Computed values

Q: What does HSE06-D3(BJ)//r2SCAN+rVV10 give for hexafluoroacetylacetone (enol) adsorbed on a-Al2O3 slab with 7.2 surface OH per nm² (surface cell area 1.11 nm²) (remark: not checked against measurements; one patch of a glass that a learned potential made; the slab has a lower form)?
A: The molecular E_ads, negative for exothermic adsorption is -1.20 eV.

Q: What does r2SCAN+rVV10 give for Mo(CO)6 adsorbed on a full inhibitor layer of butyltrihydroxysilane (bound by Si(nBu)(OH)3 + H* → SiC4H11O2* + H2O; 2.8 per nm²), less one molecule per cell, on a-SiO2 slab with 4.1 surface OH per nm² (surface cell area 1.45 nm²) (remark: not checked against measurements; one patch of a glass that a learned potential made; the slab has a lower form)?
A: The molecular E_ads, negative for exothermic adsorption is -0.79 eV.

Task: estimate the rev-vdW-DF2//r2SCAN+rVV10 result for tetrakis(dimethylamido)hafnium adsorbed on a full inhibitor layer of bis(dimethylamino)dimethylsilane (bound by SiMe2(NMe2)2 + H* → SiC4H12N* + C2H7N; 2.0 per nm²) on a-TiO2 slab with 4.1 surface OH per nm² (surface cell area 1.46 nm²) (remark: not checked against measurements; one patch of a glass that a learned potential made).
Answer: molecular E_ads, negative for exothermic adsorption -0.75 eV

Q: What does r2SCAN+rVV10 give for (tert-butylimido)tris(dimethylamido)tantalum adsorbed on a full inhibitor layer of (dimethylamino)trimethylsilane (bound by SiMe3(NMe2) → SiC5H14N* + ½ H2; 1.9 per nm²), less one molecule per cell, on clean ruthenium (0001) surface (surface cell area 1.57 nm²) (remark: not checked against measurements)?
A: The molecular E_ads, negative for exothermic adsorption is -2.40 eV.

Task: estimate the r2SCAN+rVV10 result for ZrCl4 adsorbed on a full inhibitor layer of butanethiol (bound by BuSH → C4H9S* + ½ H2; 5.6 per nm²), less one molecule per cell, on bare TiN(100) surface (surface cell area 1.78 nm²) (remark: not checked against measurements; its electronic state is in doubt; the reference layer relaxed to a lower form).
Answer: molecular E_ads, negative for exothermic adsorption -0.37 eV

Task: estimate the r2SCAN+rVV10 result for pentakis(dimethylamido)tantalum adsorbed on a full inhibitor layer of butanethiol (bound by BuSH → C4H9* + S* + ½ H2; 2.7 per nm²) on clean tungsten (110) surface (surface cell area 1.48 nm²) (remark: not checked against measurements).
Answer: molecular E_ads, negative for exothermic adsorption -0.96 eV

Task: estimate the r2SCAN+rVV10 result for tetrakis(dimethylamido)molybdenum adsorbed on a full inhibitor layer of bis(dimethylamino)dimethylsilane (bound by SiMe2(NMe2)2 → SiC6H17N2* + ½ H2; 2.0 per nm²) on clean molybdenum (110) surface (surface cell area 1.54 nm²) (remark: not checked against measurements).
Answer: molecular E_ads, negative for exothermic adsorption -0.55 eV

Task: estimate the rev-vdW-DF2//r2SCAN+rVV10 result for tris(dimethylamino)silane adsorbed on clean copper (111) surface (surface cell area 0.88 nm²) (remark: this method missed its lab check on desorption).
Answer: molecular E_ads, negative for exothermic adsorption -0.75 eV

Task: estimate the optB88-vdW//r2SCAN+rVV10 result for MoCl5 adsorbed on a full inhibitor layer of bis(dimethylamino)dimethylsilane (bound by SiMe2(NMe2)2 + 2 H* → SiC4H13N* + C2H7N; 2.0 per nm²) on OH-terminated a-WO3 (4.1 OH/nm²) as a model for tungsten native oxide (surface cell area 1.46 nm²) (remark: not checked against measurements; one patch of a glass that a learned potential made; other bonds change too).
Answer: molecular E_ads, negative for exothermic adsorption -0.84 eV

Q: What does ωB97M-V//r2SCAN+rVV10 give for MoO2Cl2 adsorbed on a full inhibitor layer of acetic acid (bound by AcOH + OH* → C2H3O2* + H2O; 4.5 per nm²) on hydroxylated monoclinic ZrO2(-111), with 4.5 bridging OH per nm² (1.33 nm² cell) (remark: not checked against measurements; includes a rearrangement of the surface)?
A: The molecular E_ads, negative for exothermic adsorption is -2.04 eV.

Task: estimate the HSE06-D3(BJ)//r2SCAN+rVV10 result for butanal adsorbed on amorphous Si3N4 with 4.3×10¹⁴ cm⁻² NH2 and 4.3×10¹⁴ cm⁻² NH (surface cell area 1.16 nm²) (remark: not checked against measurements; one patch of a glass that a learned potential made; the slab has a lower form).
Answer: molecular E_ads, negative for exothermic adsorption -0.74 eV

Task: estimate the rev-vdW-DF2//r2SCAN+rVV10 result for HfCl4 adsorbed on a full inhibitor layer of butanethiol (bound by BuSH → C4H9S* + ½ H2; 6.1 per nm²), less one molecule per cell, on clean cobalt (0001) surface (surface cell area 1.47 nm²) (remark: not checked against measurements).
Answer: molecular E_ads, negative for exothermic adsorption -0.38 eV

Task: estimate the HSE06-D3(BJ)//r2SCAN+rVV10 result for MoCl5 adsorbed on a full inhibitor layer of butanethiol (bound by BuSH + OH* → C4H9S* + H2O; 5.7 per nm²), less one molecule per cell, on wurtzite CoO(0001) with 5.7 bridging OH per nm² (a model of native cobalt oxide) (surface cell area 1.40 nm²) (remark: not checked against measurements; it binds more strongly between the inhibitors; its electronic state is in doubt; the adsorbed precursor has a lower state, perhaps behind a barrier; the adsorbed precursor is ionized, so this holds only at about one per cell).
Answer: molecular E_ads, negative for exothermic adsorption -0.47 eV

Task: estimate the r2SCAN+rVV10 result for MoO2Cl2 adsorbed on a full inhibitor layer of butanethiol (bound by BuSH → C4H9S* + H*; 0.8 per nm²) on bare amorphous HfO2 (1.19 nm² cell) (remark: not checked against measurements; one patch of a glass that a learned potential made).
Answer: molecular E_ads, negative for exothermic adsorption -2.51 eV

Q: What does HSE06-D3(BJ)//r2SCAN+rVV10 give for tricarbonyl(trimethylenemethane)ruthenium adsorbed on a full inhibitor layer of acetic acid (bound by AcOH + OH* → C2H3O2* + H2O; 5.6 per nm²) on Cu2O(100) with 5.6 bridging OH per nm² (a model of copper's native oxide) (1.43 nm² cell) (remark: not checked against measurements)?
A: The molecular E_ads, negative for exothermic adsorption is -0.44 eV.

Q: What does optB88-vdW//r2SCAN+rVV10 give for HfCl4 adsorbed on native-oxide model for ruthenium consisting of a disordered RuO2 layer on Ru(0001) with 3.8 OH per square nanometre (surface cell area 1.57 nm²) (remark: not checked against measurements; includes a change of the surface's moments; its electronic state is in doubt; one patch of a glass that a learned potential made)?
A: The molecular E_ads, negative for exothermic adsorption is -1.91 eV.

Task: estimate the optB88-vdW//r2SCAN+rVV10 result for MoCl5 adsorbed on bare NiAl(110) (0.92 nm² cell) (remark: not checked against measurements).
Answer: molecular E_ads, negative for exothermic adsorption -3.23 eV